Simulation summary

We ran r²SCAN on Nb₂Ni₅ (space group Ibam) and found that its volume is 12.5 Å³/atom.
We ran r²SCAN on Fe₃Pd₅ (space group Cmmm) and found that its volume is 14.1 Å³/atom.
When Ga₄Sb₂S₉ (space group P2₁/m) is calculated with r2SCAN+rVV10, the volume is 21.6 Å³/atom.
We ran HSE on InAlO₃ (space group P6₃/mmc) and found that its volume is 10.8 Å³/atom.
We ran r2SCAN+rVV10 on NbTe₅ (space group Cmcm) and found that its volume is 32.3 Å³/atom.
We ran r²SCAN on SrAu₂S₂ (space group I4₁/amd) and found that its volume is 24.4 Å³/atom.
We ran r2SCAN+rVV10 on Cu2InO4 (space group I41/a) and found that its volume is 10.2 Å³/atom.
When Pd₅Al₆ (space group P3̄m1) is calculated with r²SCAN, the volume is 15.0 Å³/atom.